hexagonal CoNi [No. 187]; optPBE-vdW; density of states within about 0.4 eV of the Fermi level 1.141 states/eV per atom; spin polarisation near the Fermi level -69.52 %; largest spin moment on one atom 1.639 μB [experimental value: CoNi (Fm-3m): ordered moment 1.8 μB (for Co, neutron diffraction)]